Computed values

Tl₃SeI in P6₃/mmc, no. 194, neutral Se vacancy, 30-atom supercell
functional: r2SCAN
average nearest-neighbor outward relaxation at the defect site: -0.376 Å
maximum change in position of a host atom: 0.453 Å